| compound | system | theory | remark | through-thickness electric field in the film (positive along P, negative against it) [MV/cm] |
|---|---|---|---|---|
| a shorted capacitor of polar (Pca21) Hf0.5Zr0.5O2 (001) between Mo(110) electrodes | 8 cation planes thick, ordered alloy, bcc Mo strained to fit the film, abrupt single-domain model, polarization counted from cubic fluorite, with 1/2 H added for each outermost cation at its top interface, polarized toward the top interface | RPBE on r2SCAN+rVV10 geometries | not checked against measurements | 1.7 |
| a shorted capacitor of polar (Pca21) Hf0.5Zr0.5O2 (001) between Ti-ended TiN(111) electrodes | 8 cation planes thick, ordered alloy, rock-salt TiN strained to fit the film, abrupt single-domain model, polarization counted from cubic fluorite, with Nb in place of the metal of the electrode's first plane at its top interface, polarized toward the top interface | PBEsol on r2SCAN+rVV10 geometries | not checked against measurements | 4.3 |